{"formula": "AlNb3(PO4)6", "sg": "No. 146", "xc": "HSE06", "calculated energy gap [eV]": 4.5}
{"formula": "C8H10FN3O5", "sg": "No. 4", "xc": "HSE06", "calculated energy gap [eV]": 4.6}
{"formula": "CaYCuSe2S", "sg": "No. 63", "xc": "HSE06", "calculated energy gap [eV]": 1.9}
{"formula": "MgIn3Sn3", "sg": "R-3", "xc": "r2SCAN", "calculated energy gap [eV]": 0.0}
{"formula": "SrY3Zn4", "sg": "P4/mmm", "xc": "r2SCAN", "calculated energy gap [eV]": 0.0}
{"formula": "intermetallic MgZr5", "sg": "No. 189", "xc": "r2SCAN", "calculated energy gap [eV]": 0.0}
{"formula": "TiVO3", "sg": "P1", "xc": "HSE06", "calculated energy gap [eV]": 1.1}
{"formula": "Li3Co3(PO4)4", "sg": "P1", "xc": "r²SCAN+U", "calculated energy gap [eV]": 1.0}
{"formula": "neodymium terbium sulfide (NdTb3S6)", "sg": "No. 11", "xc": "HSE06", "remark": "4f levels left out", "calculated energy gap [eV]": 1.8}
{"formula": "intermetallic Sc2RhAg", "sg": "No. 123", "xc": "r2SCAN", "calculated energy gap [eV]": 0.0}
{"formula": "Mn2O3F", "sg": "No. 63", "xc": "HSE06", "calculated energy gap [eV]": 1.5}
{"formula": "rubidium platinum osmium oxide (RbPtOsO6)", "sg": "No. 74", "xc": "HSE06", "calculated energy gap [eV]": 0.0}
{"formula": "CsCr3S3", "sg": "P63/m", "xc": "HSE06", "calculated energy gap [eV]": 1.9}
{"formula": "RbRhF4", "sg": "C2/c", "xc": "HSE06", "calculated energy gap [eV]": 3.0}
{"formula": "cesium thulium zinc sulfide (CsTmZnS3)", "sg": "No. 63", "xc": "HSE06", "remark": "4f levels left out", "calculated energy gap [eV]": 3.7}
{"formula": "potassium plutonium tin fluoride (KPuSnF6)", "sg": "No. 143", "xc": "HSE06", "calculated energy gap [eV]": 3.6}